Computed values

HSE06 ΔSCF on r2SCAN+rVV10 geometries run on clean monoclinic HfO₂(001) slab, surface Hf atom (bonded to 4 O and 2 H; 0.8 Å below the adsorbate-free surface's top heavy atom) beside reacted SiHMe3 (split into C3H9Si (on Hf and O) and H (on Hf)), coverage 0.95 per nm² (remark: its lab check passed, but had no case like this; the surface is metastable, as it has a lower form; other products may be lower; less sure for a transition metal in a compound) finished: Hf 4f7/2 CLS relative to the substrate component = -0.01 eV